Formula, Space group, Case, Theory, Work function Φ [eV]
Pb2Bi2Te5, "P-3m1, No. 164", "(0001) face, Te-terminated, with Pb beneath", r2SCAN+rVV10, 5.65
RhSnS, P21/c, "(100) surface, ending in S over Rh", DFT-r2SCAN, 5.33
A15 V3Co, -, "(111) face, terminated by a half layer of Co, with 3 V beneath", DFT-r2SCAN, 3.89
YNi3Al9, "R32, No. 155", "(10-11) face, Al-terminated, with Al and Ni beneath", DFT-r2SCAN, 4.54
CaPt2Ge2, "P4/nmm, No. 129", "(100) face, CaPt2Ge2-terminated, with CaPt2Ge2 beneath", DFT-r2SCAN, 4.01
V3Cr3Ga2, R32, "(10-11) surface, ending in half a plane of Cr over VCrGa", DFT-r2SCAN, 4.13
SrAg2GeSi, "I4mm, No. 107", "(001) face, Ge-terminated, with Sr beneath", DFT-r2SCAN, 4.67
SrRh6SiAs3, "P-6m2, No. 187", "(0001) face, Rh3As3-terminated, with SrRh3Si beneath", DFT-r2SCAN, 4.85